Relaxed structures from a DFT study of Ni substituting for Al at the coincidence interface of NiAl(110) with N-terminated wurtzite AlN(000-1)

They can include metastable forms and reference structures, such as a clean host or a free molecule. Learned potentials proposed many of the starting structures, and made any amorphous part.

A periodic cell (Al97N44Ni55), relaxed in r2SCAN with the first 38 atoms held:
196
Lattice="0 8.0993 0 -11.4542 0 0 0.2327 -0.3445 24.4566" pbc="T T T"
N -10.831 3.317 20.547
N -6.683 7.758 20.545
N -9.78 0.406 20.621
N -1.451 1.138 20.65
N -4.585 1.871 20.622
N -7.696 2.583 20.568
N -2.509 4.079 20.589
N -5.62 4.825 20.615
N -8.712 5.543 20.612
N -0.382 6.274 20.596
N -3.549 7.023 20.559
Al -2.155 5.847 21.09
Al -3.206 0.655 21.216
Al -6.334 1.389 21.159
Al -9.443 2.183 21.192
Al -1.115 2.923 21.241
Al -10.458 5.036 21.162
Al -5.301 6.611 21.161
Al -0.059 -0.08 21.291
Al -4.247 3.633 21.283
Al -7.349 4.309 21.256
Al -8.4 7.311 21.261
Ni -6.362 7.704 23.45
Ni -9.267 3.592 23.529
Ni -3.523 7.71 23.565
Al -10.706 1.596 23.739
Al -7.821 1.606 23.709
Al -4.938 1.633 23.685
Al -2.098 1.623 23.724
Ni -6.432 3.643 23.675
Ni -0.684 3.629 23.657
Ni -3.584 3.658 23.727
Al -7.819 5.661 23.746
Ni -9.199 7.661 23.707
Ni -0.631 7.693 23.741
Al -10.674 5.668 23.791
Al -4.978 5.652 23.759
Al -2.094 5.662 23.805
Al -10.909 3.969 1.227
Al -8.068 3.968 1.23
Al -8.017 8.026 1.23
Al -5.203 8.04 1.187
Al -2.355 8.035 1.239
Ni -9.472 1.924 1.277
Ni -0.909 1.946 1.303
Ni -6.614 1.972 1.276
Ni -3.775 1.977 1.305
Al -5.204 3.982 1.27
Al -2.33 3.983 1.261
Ni -9.456 6 1.323
Ni -6.625 5.987 1.335
Ni -3.788 6.013 1.305
Ni -0.889 6.006 1.305
Al -10.903 8.023 1.271
Al -8.049 1.948 3.29
Al -10.928 1.951 3.291
Al -5.179 1.951 3.295
Al -2.332 1.951 3.307
Ni -9.491 3.974 3.256
Ni -6.613 3.978 3.309
Ni -3.75 3.975 3.328
Ni -0.906 3.97 3.289
Al -10.927 5.995 3.316
Al -8.051 6 3.327
Al -5.175 6.003 3.325
Al -2.33 6.001 3.32
Ni -9.483 8.023 3.301
Ni -6.6 8.025 3.26
Ni -3.764 8.032 3.268
Ni -0.912 8.025 3.284
Ni -9.522 1.942 5.278
Ni -0.922 1.945 5.324
Ni -6.577 1.951 5.276
Ni -3.733 1.951 5.329
Al -10.941 3.975 5.321
Al -8.068 3.973 5.291
Ni -9.52 6.011 5.335
Ni -6.585 5.978 5.328
Al -10.931 8.023 5.321
Al -8.036 8.017 5.293
Al -5.169 8.017 5.335
Al -2.337 8.02 5.343
Al -5.169 3.971 5.351
Al -2.307 3.974 5.388
Ni -3.732 5.984 5.366
Ni -0.914 6.011 5.36
Al -8.045 1.937 7.195
Ni -9.477 -0.095 7.33
Ni -6.625 -0.094 7.347
Al -5.178 1.948 7.337
Al -10.942 1.964 7.33
Ni -9.486 3.96 7.295
Ni -6.653 3.973 7.336
Al -8.045 5.993 7.282
Ni -3.73 -0.074 7.414
Ni -0.883 -0.073 7.352
Al -2.326 1.946 7.429
Ni -3.756 3.97 7.422
Al -10.932 5.954 7.385
Al -5.176 6 7.384
Al -2.307 5.985 7.447
Ni -0.878 3.956 7.478
Ni -9.409 1.874 9.122
Ni -6.746 1.993 9.198
Ni -9.421 6.028 9.239
Ni -6.715 6.001 9.323
Al -10.818 -0.115 9.382
Al -2.222 -0.093 9.402
Al -5.255 -0.044 9.374
Al -2.357 3.936 9.448
Al -8.229 3.958 9.415
Al -5.315 4.004 9.374
Al -8.037 -0.038 9.454
Ni -0.775 1.895 9.45
Ni -3.889 1.958 9.474
Ni -10.749 3.899 9.456
Ni -0.752 5.901 9.54
Ni -3.791 6.026 9.514
Ni -3.68 -0.038 11.217
Al -10.304 2.155 11.225
Ni -0.66 -0.036 11.297
Al -5.789 1.99 11.303
Ni -0.856 3.692 11.262
Ni -4.01 3.858 11.312
Ni -6.866 4.389 11.282
Al -10.513 5.496 11.289
Ni -8.141 6.595 11.305
Al -2.248 5.935 11.407
Al -5.327 6.197 11.361
Al -2.406 1.942 11.513
N -9.553 2.167 12.99
N -3.166 0.769 13.105
N -6.266 1.47 13.063
N -1.199 2.903 13.144
N -8.396 7.309 13.11
N -0.104 -0.039 13.188
N -7.358 4.362 13.174
N -10.508 5.16 13.158
N -5.282 6.586 13.209
N -4.226 3.662 13.268
N -2.167 5.883 13.281
Al -9.792 0.381 13.627
Al -7.75 2.612 13.591
Al -6.673 7.803 13.644
Al -10.874 3.385 13.692
Al -8.719 5.564 13.704
Al -3.539 7.092 13.745
Al -1.406 1.129 13.804
Al -4.56 1.917 13.781
Al -2.514 4.123 13.785
Al -5.631 4.803 13.767
Al -0.418 6.338 13.781
N -7.722 2.589 15.544
N -9.786 0.397 15.567
N -10.834 3.345 15.596
N -8.742 5.543 15.614
N -3.54 7.055 15.649
N -6.665 7.778 15.579
N -1.456 1.142 15.67
N -4.576 1.869 15.657
N -2.49 4.089 15.682
N -5.624 4.815 15.66
N -0.404 6.292 15.672
Al -0.055 -0.045 16.221
Al -6.342 1.424 16.181
Al -9.449 2.142 16.166
Al -1.116 2.903 16.232
Al -4.246 3.638 16.229
Al -7.376 4.346 16.179
Al -10.476 5.1 16.208
Al -2.158 5.854 16.227
Al -5.301 6.587 16.189
Al -8.411 7.313 16.163
Al -3.201 0.699 16.253
N -0.074 -0.021 18.124
N -3.201 0.722 18.142
N -6.332 1.447 18.088
N -9.451 2.168 18.075
N -1.123 2.913 18.12
N -4.254 3.654 18.125
N -7.372 4.377 18.093
N -10.48 5.117 18.111
N -2.16 5.869 18.131
N -5.299 6.601 18.096
N -8.422 7.331 18.08
Al -9.783 0.42 18.706
Al -1.45 1.162 18.734
Al -4.592 1.903 18.706
Al -7.711 2.625 18.667
Al -10.826 3.354 18.665
Al -2.508 4.098 18.691
Al -5.633 4.84 18.696
Al -8.73 5.574 18.691
Al -0.397 6.314 18.686
Al -3.555 7.056 18.666
Al -6.683 7.785 18.65

A periodic cell (Al97N44Ni55), relaxed in r2SCAN with the first 38 atoms held:
196
Lattice="0 8.0993 0 -11.4542 0 0 0.2327 -0.3445 24.4566" pbc="T T T"
N -10.831 3.317 20.547
N -6.683 7.758 20.545
N -9.78 0.406 20.621
N -1.451 1.138 20.65
N -4.585 1.871 20.622
N -7.696 2.583 20.568
N -2.509 4.079 20.589
N -5.62 4.825 20.615
N -8.712 5.543 20.612
N -0.382 6.274 20.596
N -3.549 7.023 20.559
Al -2.155 5.847 21.09
Al -3.206 0.655 21.216
Al -6.334 1.389 21.159
Al -9.443 2.183 21.192
Al -1.115 2.923 21.241
Al -10.458 5.036 21.162
Al -5.301 6.611 21.161
Al -0.059 -0.08 21.291
Al -4.247 3.633 21.283
Al -7.349 4.309 21.256
Al -8.4 7.311 21.261
Ni -6.362 7.704 23.45
Ni -9.267 3.592 23.529
Ni -3.523 7.71 23.565
Al -10.706 1.596 23.739
Al -7.821 1.606 23.709
Al -4.938 1.633 23.685
Al -2.098 1.623 23.724
Ni -6.432 3.643 23.675
Ni -0.684 3.629 23.657
Ni -3.584 3.658 23.727
Al -7.819 5.661 23.746
Ni -9.199 7.661 23.707
Ni -0.631 7.693 23.741
Al -10.674 5.668 23.791
Al -4.978 5.652 23.759
Al -2.094 5.662 23.805
Al -10.91 3.974 1.227
Al -8.072 3.974 1.232
Al -8.019 8.03 1.228
Al -5.205 8.043 1.185
Al -2.357 8.038 1.237
Ni -9.477 1.931 1.274
Ni -6.616 1.979 1.274
Ni -3.776 1.981 1.299
Ni -0.913 1.95 1.297
Al -5.207 3.988 1.27
Al -2.333 3.988 1.26
Ni -9.46 6.006 1.332
Ni -6.628 5.993 1.34
Ni -3.79 6.015 1.304
Ni -0.89 6.01 1.307
Al -10.907 8.027 1.272
Al -10.941 1.959 3.288
Al -8.053 1.956 3.278
Al -5.173 1.959 3.29
Al -2.34 1.961 3.308
Ni -9.501 3.981 3.267
Ni -6.615 3.986 3.313
Ni -3.752 3.987 3.322
Ni -0.91 3.981 3.279
Al -10.936 6.005 3.325
Al -8.056 6.008 3.33
Al -5.179 6.011 3.331
Al -2.331 6.009 3.327
Ni -9.49 8.033 3.296
Ni -6.601 8.035 3.256
Ni -3.764 8.035 3.261
Ni -0.922 8.035 3.283
Ni -6.584 1.951 5.247
Al -10.949 -0.066 5.309
Al -8.043 -0.075 5.292
Al -5.165 -0.071 5.32
Al -2.344 -0.065 5.341
Ni -9.523 1.946 5.256
Ni -3.736 1.97 5.347
Ni -0.941 1.958 5.33
Al -10.951 3.986 5.325
Al -8.07 3.984 5.292
Al -5.182 3.985 5.344
Ni -9.524 6.016 5.347
Ni -6.604 5.99 5.339
Al -2.316 3.988 5.381
Ni -3.73 5.998 5.376
Ni -0.921 6.022 5.389
Al -8.039 1.957 7.184
Ni -9.522 -0.074 7.292
Ni -6.598 -0.08 7.317
Ni -0.906 -0.067 7.347
Al -10.956 1.985 7.311
Al -5.2 1.969 7.332
Ni -9.472 3.968 7.28
Ni -6.669 4.012 7.338
Al -8.073 6.023 7.33
Ni -3.722 -0.054 7.4
Ni -3.812 3.999 7.384
Ni -0.873 3.981 7.443
Al -10.907 5.96 7.42
Al -5.191 6.028 7.378
Al -2.345 2.018 7.48
Al -2.314 5.951 7.486
Ni -9.428 1.934 9.1
Ni -6.745 2.078 9.218
Al -8.046 0.06 9.262
Al -2.23 -0.074 9.393
Al -10.842 -0.044 9.368
Al -5.255 -0.015 9.376
Ni -0.803 1.929 9.42
Ni -10.782 3.928 9.399
Al -8.243 4.005 9.405
Al -5.275 4.05 9.361
Ni -2.405 3.962 9.41
Ni -9.438 6.129 9.432
Ni -6.709 6.101 9.391
Ni -3.921 1.977 9.473
Ni -0.769 5.957 9.492
Ni -3.791 6.07 9.473
Ni -3.68 -0.063 11.209
Al -10.328 2.199 11.211
Ni -0.909 3.605 11.237
Ni -0.672 -0.021 11.291
Al -5.755 1.962 11.3
Ni -3.996 3.831 11.319
Ni -6.819 4.349 11.267
Al -10.719 5.358 11.298
Al -8.078 6.487 11.319
Al -2.449 1.912 11.439
Al -2.26 5.808 11.355
Al -5.204 6.125 11.361
N -9.539 2.158 12.979
N -8.353 7.252 13.038
N -3.162 0.76 13.095
N -6.264 1.454 13.066
N -0.094 -0.047 13.177
N -1.174 2.914 13.173
N -7.37 4.376 13.178
N -10.492 5.171 13.175
N -5.273 6.573 13.205
N -4.232 3.657 13.268
N -2.161 5.868 13.252
Al -9.787 0.375 13.601
Al -7.744 2.612 13.578
Al -10.869 3.382 13.691
Al -3.521 7.081 13.727
Al -6.636 7.794 13.665
Al -1.4 1.137 13.779
Al -4.548 1.908 13.778
Al -2.506 4.114 13.778
Al -5.631 4.797 13.773
Al -8.732 5.532 13.774
Al -0.425 6.337 13.779
N -9.767 0.383 15.542
N -7.714 2.589 15.538
N -10.819 3.342 15.6
N -8.738 5.547 15.643
N -3.533 7.049 15.638
N -6.665 7.771 15.578
N -1.447 1.136 15.655
N -4.57 1.863 15.653
N -2.488 4.085 15.679
N -5.622 4.811 15.663
N -0.403 6.288 15.67
Al -0.05 -0.048 16.209
Al -3.191 0.692 16.245
Al -6.335 1.423 16.18
Al -9.44 2.135 16.159
Al -1.111 2.897 16.221
Al -4.239 3.632 16.229
Al -7.367 4.338 16.193
Al -10.482 5.094 16.22
Al -2.157 5.848 16.226
Al -5.289 6.58 16.191
Al -8.405 7.315 16.187
N -0.068 -0.022 18.115
N -3.197 0.719 18.136
N -6.328 1.444 18.084
N -9.446 2.162 18.069
N -1.119 2.91 18.113
N -4.251 3.651 18.123
N -7.369 4.373 18.099
N -10.478 5.115 18.116
N -2.158 5.867 18.13
N -5.296 6.599 18.094
N -8.419 7.331 18.088
Al -9.782 0.42 18.711
Al -1.446 1.16 18.732
Al -4.587 1.9 18.707
Al -7.709 2.62 18.67
Al -10.825 3.349 18.664
Al -2.504 4.095 18.691
Al -5.628 4.837 18.7
Al -8.729 5.571 18.698
Al -0.396 6.315 18.688
Al -3.551 7.054 18.668
Al -6.677 7.784 18.656

A periodic cell (Al97N44Ni55, net moment 0.9 μB), relaxed in r2SCAN with the first 38 atoms held:
196
Lattice="0 8.0993 0 -11.4542 0 0 0.2327 -0.3445 24.4566" pbc="T T T"
N -10.831 3.317 20.547
N -6.683 7.758 20.545
N -9.78 0.406 20.621
N -1.451 1.138 20.65
N -4.585 1.871 20.622
N -7.696 2.583 20.568
N -2.509 4.079 20.589
N -5.62 4.825 20.615
N -8.712 5.543 20.612
N -0.382 6.274 20.596
N -3.549 7.023 20.559
Al -2.155 5.847 21.09
Al -3.206 0.655 21.216
Al -6.334 1.389 21.159
Al -9.443 2.183 21.192
Al -1.115 2.923 21.241
Al -10.458 5.036 21.162
Al -5.301 6.611 21.161
Al -0.059 -0.08 21.291
Al -4.247 3.633 21.283
Al -7.349 4.309 21.256
Al -8.4 7.311 21.261
Ni -6.362 7.704 23.45
Ni -9.267 3.592 23.529
Ni -3.523 7.71 23.565
Al -10.706 1.596 23.739
Al -7.821 1.606 23.709
Al -4.938 1.633 23.685
Al -2.098 1.623 23.724
Ni -6.432 3.643 23.675
Ni -0.684 3.629 23.657
Ni -3.584 3.658 23.727
Al -7.819 5.661 23.746
Ni -9.199 7.661 23.707
Ni -0.631 7.693 23.741
Al -10.674 5.668 23.791
Al -4.978 5.652 23.759
Al -2.094 5.662 23.805
Al -10.907 3.976 1.228
Al -8.068 3.976 1.231
Al -8.017 8.032 1.229
Al -5.204 8.045 1.186
Al -2.355 8.04 1.237
Ni -9.472 1.933 1.272
Ni -6.615 1.98 1.274
Ni -3.776 1.982 1.3
Ni -0.909 1.952 1.298
Al -5.205 3.989 1.27
Al -2.331 3.99 1.26
Ni -9.455 6.007 1.331
Ni -6.627 5.995 1.339
Ni -3.79 6.018 1.305
Ni -0.887 6.012 1.307
Al -10.902 8.029 1.272
Al -10.93 1.964 3.285
Al -8.047 1.961 3.283
Al -5.175 1.965 3.289
Al -2.335 1.965 3.302
Ni -9.49 3.985 3.262
Ni -6.613 3.993 3.315
Ni -3.75 3.991 3.325
Ni -0.906 3.985 3.283
Al -10.925 6.009 3.322
Al -8.051 6.014 3.334
Al -5.179 6.016 3.33
Al -2.328 6.014 3.322
Ni -9.482 8.037 3.301
Ni -6.599 8.04 3.259
Ni -3.762 8.041 3.263
Ni -0.915 8.038 3.282
Al -10.942 -0.057 5.311
Al -8.033 -0.067 5.298
Al -5.162 -0.063 5.325
Al -2.337 -0.057 5.34
Ni -9.514 1.956 5.261
Ni -6.574 1.965 5.26
Ni -3.737 1.978 5.327
Ni -0.93 1.969 5.313
Al -10.94 3.995 5.318
Al -8.066 3.994 5.296
Ni -6.594 5.995 5.346
Al -5.17 3.993 5.353
Al -2.311 3.996 5.382
Ni -9.518 6.026 5.356
Ni -3.732 6.007 5.361
Ni -0.908 6.028 5.37
Al -8.031 1.967 7.191
Ni -9.515 -0.065 7.298
Ni -6.582 -0.074 7.327
Al -10.95 1.998 7.299
Al -5.185 1.983 7.34
Ni -9.479 3.983 7.287
Ni -6.655 4.02 7.338
Al -8.061 6.033 7.332
Ni -0.892 -0.054 7.361
Ni -3.725 -0.039 7.413
Al -2.325 1.975 7.427
Ni -3.757 4.005 7.431
Al -10.907 5.972 7.423
Al -5.173 6.03 7.388
Al -2.314 6.019 7.428
Ni -0.892 3.997 7.461
Ni -9.432 1.953 9.097
Ni -6.738 2.078 9.226
Al -8.04 0.071 9.266
Al -10.826 -0.041 9.377
Al -5.243 -0.026 9.391
Al -2.223 0.012 9.449
Ni -0.712 1.959 9.432
Ni -10.767 3.982 9.426
Al -8.231 4.014 9.406
Al -5.305 4.058 9.379
Ni -9.428 6.138 9.427
Ni -6.7 6.108 9.396
Ni -3.923 1.981 9.457
Al -2.351 3.904 9.473
Ni -3.728 6.045 9.476
Ni -0.844 5.971 9.459
Ni -3.694 -0.028 11.239
Al -10.253 2.265 11.211
Al -5.742 1.949 11.312
Ni -0.863 3.654 11.282
Ni -4.01 3.85 11.326
Ni -6.826 4.363 11.276
Al -10.772 5.499 11.314
Al -8.072 6.492 11.325
Ni -0.613 7.849 11.309
Ni -2.345 1.865 11.398
Al -2.249 5.927 11.422
Al -5.173 6.133 11.376
N -9.533 2.164 12.982
N -8.358 7.254 13.04
N -3.209 0.711 13.129
N -6.271 1.452 13.069
N -1.158 2.928 13.148
N -0.098 -0.047 13.181
N -7.377 4.374 13.18
N -10.496 5.179 13.183
N -5.292 6.555 13.224
N -4.244 3.653 13.267
N -2.177 5.867 13.299
Al -9.793 0.377 13.601
Al -7.74 2.611 13.588
Al -1.444 1.143 13.713
Al -10.867 3.388 13.701
Al -6.64 7.791 13.672
Al -4.538 1.895 13.771
Al -2.511 4.094 13.766
Al -5.64 4.788 13.784
Al -8.737 5.533 13.777
Al -0.431 6.339 13.8
Al -3.549 7.069 13.766
N -9.772 0.385 15.541
N -7.718 2.588 15.543
N -1.456 1.136 15.624
N -10.822 3.342 15.604
N -8.742 5.547 15.647
N -6.672 7.77 15.586
N -4.577 1.862 15.655
N -2.493 4.076 15.675
N -5.63 4.806 15.673
N -0.408 6.287 15.684
N -3.546 7.038 15.668
Al -0.063 -0.04 16.198
Al -3.192 0.692 16.236
Al -6.337 1.423 16.181
Al -9.445 2.135 16.162
Al -1.118 2.887 16.211
Al -4.243 3.627 16.228
Al -7.373 4.337 16.199
Al -10.486 5.095 16.224
Al -2.163 5.839 16.228
Al -5.301 6.576 16.202
Al -8.412 7.316 16.189
N -0.073 -0.02 18.111
N -3.198 0.719 18.134
N -6.331 1.443 18.088
N -9.449 2.162 18.071
N -1.122 2.907 18.109
N -4.254 3.65 18.125
N -7.374 4.372 18.104
N -10.481 5.114 18.12
N -2.16 5.862 18.134
N -5.303 6.597 18.103
N -8.424 7.331 18.091
Al -9.788 0.419 18.709
Al -1.45 1.16 18.729
Al -4.588 1.898 18.703
Al -7.712 2.619 18.67
Al -10.829 3.348 18.662
Al -2.506 4.092 18.689
Al -5.63 4.835 18.7
Al -8.732 5.571 18.698
Al -0.4 6.315 18.683
Al -3.553 7.053 18.663
Al -6.681 7.784 18.656

A periodic cell (Al97N44Ni55, net moment 0.8 μB), relaxed in r2SCAN with the first 38 atoms held:
196
Lattice="0 8.0993 0 -11.4542 0 0 0.2327 -0.3445 24.4566" pbc="T T T"
N -10.831 3.317 20.547
N -6.683 7.758 20.545
N -9.78 0.406 20.621
N -1.451 1.138 20.65
N -4.585 1.871 20.622
N -7.696 2.583 20.568
N -2.509 4.079 20.589
N -5.62 4.825 20.615
N -8.712 5.543 20.612
N -0.382 6.274 20.596
N -3.549 7.023 20.559
Al -2.155 5.847 21.09
Al -3.206 0.655 21.216
Al -6.334 1.389 21.159
Al -9.443 2.183 21.192
Al -1.115 2.923 21.241
Al -10.458 5.036 21.162
Al -5.301 6.611 21.161
Al -0.059 -0.08 21.291
Al -4.247 3.633 21.283
Al -7.349 4.309 21.256
Al -8.4 7.311 21.261
Ni -6.362 7.704 23.45
Ni -9.267 3.592 23.529
Ni -3.523 7.71 23.565
Al -10.706 1.596 23.739
Al -7.821 1.606 23.709
Al -4.938 1.633 23.685
Al -2.098 1.623 23.724
Ni -6.432 3.643 23.675
Ni -0.684 3.629 23.657
Ni -3.584 3.658 23.727
Al -7.819 5.661 23.746
Ni -9.199 7.661 23.707
Ni -0.631 7.693 23.741
Al -10.674 5.668 23.791
Al -4.978 5.652 23.759
Al -2.094 5.662 23.805
Al -10.918 3.973 1.225
Al -8.078 3.973 1.227
Al -8.028 8.03 1.227
Al -5.218 8.042 1.182
Al -2.367 8.037 1.234
Ni -9.482 1.929 1.271
Ni -0.921 1.949 1.296
Ni -6.626 1.977 1.271
Ni -3.791 1.978 1.3
Al -5.218 3.986 1.269
Al -2.345 3.986 1.258
Ni -9.465 6.005 1.326
Ni -6.639 5.992 1.336
Ni -3.801 6.015 1.304
Ni -0.898 6.008 1.302
Al -10.914 8.026 1.272
Al -10.949 1.958 3.281
Al -8.066 1.955 3.281
Al -5.205 1.959 3.289
Al -2.362 1.96 3.297
Ni -9.505 3.979 3.252
Ni -6.636 3.987 3.316
Ni -3.782 3.984 3.326
Ni -0.927 3.977 3.272
Al -10.946 6.003 3.314
Al -8.07 6.008 3.331
Al -5.204 6.01 3.327
Al -2.353 6.007 3.316
Ni -9.497 8.029 3.298
Ni -6.623 8.034 3.256
Ni -3.792 8.035 3.254
Ni -0.94 8.033 3.282
Al -10.968 -0.064 5.295
Al -8.064 -0.073 5.299
Al -5.2 -0.07 5.319
Al -2.378 -0.064 5.325
Ni -9.535 1.946 5.259
Ni -6.616 1.957 5.271
Ni -3.784 1.971 5.324
Ni -0.961 1.963 5.305
Al -10.964 3.99 5.297
Al -8.092 3.986 5.294
Ni -9.543 6.025 5.343
Ni -6.625 5.986 5.35
Al -5.21 3.985 5.363
Al -2.358 3.991 5.357
Ni -3.776 6.002 5.356
Ni -0.943 6.025 5.362
Al -8.092 1.959 7.215
Ni -9.564 -0.076 7.293
Ni -6.621 -0.087 7.324
Ni -0.925 -0.06 7.316
Al -10.993 1.995 7.293
Ni -9.507 3.983 7.262
Al -8.108 6.021 7.332
Ni -3.782 -0.055 7.394
Al -5.233 1.973 7.351
Al -2.378 1.957 7.396
Ni -6.705 4.005 7.363
Ni -3.796 3.994 7.444
Ni -0.955 3.981 7.365
Al -10.952 5.955 7.408
Al -5.214 6.01 7.398
Al -2.343 6.005 7.424
Ni -9.536 1.897 9.1
Ni -6.796 2.071 9.245
Al -8.088 0.06 9.251
Ni -10.883 3.909 9.312
Al -2.275 -0.093 9.368
Al -10.904 -0.042 9.384
Al -5.291 -0.043 9.387
Ni -0.87 1.894 9.366
Al -2.321 3.939 9.441
Al -8.35 3.984 9.448
Al -5.351 4.031 9.395
Ni -6.771 6.079 9.392
Ni -9.492 6.151 9.416
Ni -3.899 1.958 9.458
Ni -3.756 5.992 9.491
Ni -0.78 5.963 9.514
Ni -3.708 -0.09 11.199
Ni -9.746 2.754 11.236
Ni -0.77 -0.103 11.297
Al -5.754 1.939 11.313
Ni -0.82 3.472 11.251
Ni -3.995 3.828 11.308
Ni -6.922 4.321 11.293
Al -10.619 5.198 11.295
Al -8.103 6.518 11.317
Al -2.227 5.89 11.404
Al -5.234 6.085 11.355
Al -2.469 1.864 11.498
N -8.333 7.257 13.036
N -0.074 -0.044 13.148
N -3.141 0.757 13.102
N -6.226 1.456 13.087
N -9.428 2.194 13.097
N -1.155 2.9 13.16
N -7.318 4.388 13.224
N -10.467 5.167 13.184
N -5.247 6.573 13.194
N -4.191 3.658 13.271
N -2.134 5.868 13.276
Al -9.763 0.416 13.559
Al -7.688 2.624 13.643
Al -10.816 3.349 13.664
Al -3.503 7.081 13.741
Al -6.616 7.795 13.667
Al -1.362 1.131 13.785
Al -4.522 1.912 13.793
Al -2.469 4.108 13.79
Al -5.588 4.804 13.789
Al -8.704 5.533 13.781
Al -0.383 6.344 13.776
N -9.75 0.384 15.534
N -7.668 2.595 15.587
N -10.808 3.344 15.599
N -3.515 7.053 15.644
N -6.644 7.772 15.582
N -1.425 1.136 15.658
N -4.544 1.866 15.665
N -2.464 4.085 15.686
N -5.589 4.817 15.677
N -8.717 5.549 15.651
N -0.382 6.293 15.67
Al -9.421 2.139 16.143
Al -0.023 -0.046 16.208
Al -6.308 1.421 16.198
Al -1.086 2.898 16.224
Al -4.215 3.635 16.239
Al -7.34 4.348 16.206
Al -10.465 5.092 16.214
Al -2.133 5.851 16.225
Al -5.27 6.586 16.2
Al -8.393 7.322 16.183
Al -3.166 0.695 16.25
N -0.056 -0.021 18.117
N -3.183 0.72 18.14
N -6.312 1.441 18.098
N -9.436 2.165 18.067
N -1.108 2.91 18.117
N -4.238 3.652 18.131
N -7.355 4.38 18.11
N -10.468 5.117 18.116
N -2.146 5.868 18.131
N -5.284 6.601 18.101
N -8.408 7.335 18.089
Al -9.772 0.424 18.707
Al -1.433 1.161 18.731
Al -4.574 1.9 18.709
Al -7.7 2.622 18.664
Al -10.813 3.35 18.66
Al -2.491 4.096 18.69
Al -5.616 4.839 18.701
Al -8.72 5.575 18.695
Al -0.385 6.316 18.685
Al -3.539 7.055 18.668
Al -6.668 7.784 18.657
